Calculated properties

Within PBEsol, GaRu₂Sc₃ (space group P4/mmm, tetragonal) is found to have a formation energy from the elements of -0.63 eV atom⁻¹.
C₅Si₂Ta₂W (space group R3m, rhombohedral) was studied in r²SCAN, where its formation energy from the elements equals 0.07 eV atom⁻¹.
Within r²SCAN, ordered GeSe₀.₇₅Te₀.₂₅ (space group Pm, monoclinic) (remark: doubtful: it includes the strain energy of another functional's geometry) is found to have a formation energy from the elements of -0.13 eV atom⁻¹.
ScAgS2 (space group P3m1) was studied in RPA@r²SCAN, where its formation energy from the elements equals -1.48 eV atom⁻¹.
Ti2Rh2In (space group P4/mbm) was studied in LDA (remark: doubtful: it includes the strain energy of another functional's geometry), where its formation energy from the elements equals -0.62 eV atom⁻¹.
Within MS0, Ir₃O₈Ru (space group R3̄, rhombohedral) (remark: doubtful: it includes the strain energy of another functional's geometry) is found to have a formation energy from the elements of -0.78 eV atom⁻¹.
Within SCAN, ordered Sn₀.₂₅Ge₀.₇₅ (space group P4̄m2, tetragonal) (remark: doubtful: it includes the strain energy of another functional's geometry) is found to have a formation energy from the elements of 0.05 eV atom⁻¹.
Within PBEsol, SbGaBr6 (space group R-3) is found to have a formation energy from the elements of -0.78 eV atom⁻¹.
Within LDA, SSb₂Te₂ (space group C2/m, monoclinic) (remark: doubtful: it includes the strain energy of another functional's geometry) is found to have a formation energy from the elements of 0.03 eV atom⁻¹.
Pb₃SSn₃Te₅ (space group Cm, monoclinic) was studied in AM05 (remark: doubtful: it includes the strain energy of another functional's geometry), where its formation energy from the elements equals -0.32 eV atom⁻¹.
Within LDA, Sn₂Te (space group Cmcm, orthorhombic) is found to have a formation energy from the elements of -0.02 eV atom⁻¹.
Within PET-OMat-S (machine-learned potential), ordered Nb₂Al₀.₅Ga₀.₅ (space group Cmmm, orthorhombic) is found to have a formation energy from the elements of -0.20 eV atom⁻¹.
CoGe₄Mn₃Y₂ (space group P4̄m2, tetragonal) was studied in r²SCAN, where its formation energy from the elements equals -0.58 eV atom⁻¹.
Within r²SCAN, CCrN₄V₄ (space group I4mm, tetragonal) (remark: doubtful: it includes the strain energy of another functional's geometry) is found to have a formation energy from the elements of -0.99 eV atom⁻¹.
C₇GeSi₆Ta₂ (space group R3m, rhombohedral) was studied in r²SCAN, where its formation energy from the elements equals -0.03 eV atom⁻¹.
Within TM, AlCo₂W (space group Fm3̄m, cubic) (remark: doubtful) is found to have a formation energy from the elements of -0.20 eV atom⁻¹.